Simulation summary

[HISS] NiBi2F8, Sn substituting for Bi in a sheet, 1 in 6 (remark: not the ground state): calculated E_LUMO − E_HOMO = 2.506 eV, total spin moment ms of the cell = 7 Bohr magnetons, maximum local spin moment = 1.812 Bohr magnetons
[rSCAN] rhombohedral ScInMnMoO6 (R3) (remark: doubtful: it includes the strain energy of another functional's geometry): ΔE_mix vs. R3 Sc2MnMoO6 and R3 In2MnMoO6 = -15.47 meV/atom
[vdW-DF2] tetragonal CrRhPt14 (P4/mmm), Ni incorporated on the Pt sublattice (site 5 of 5), 1-in-28 replacement (remark: doubtful): total spin moment ms of the cell = 1.798 Bohr magnetons
[WC] (1 0 0)-oriented monoclinic Cd5HgTe6 surface (C2), thickness t = 20.7 Å: electron affinity (EA) = 4.22 eV
[optB86b-vdW] HfSn2S4Se2 (C2/m) (remark: doubtful: it includes the strain energy of another functional's geometry): ΔHf = -0.80 eV atom⁻¹
[r²SCAN] (1 0 0)-oriented orthorhombic Au2Ag surface (Cmcm), thickness t = 6.1 Å: E_surf = 1.08 J/m^2
[HSE06] (1 0 0)-oriented tetragonal HfMoN surface (P4/nmm), thickness t = 9.5 Å: calculated electronic band gap = 0.00 eV
[SCAN] cubic YAl (Pm-3m) (remark: doubtful): D(E) averaged from about 0.4 eV below to about 0.4 eV above EF = 0.366 states/eV per atom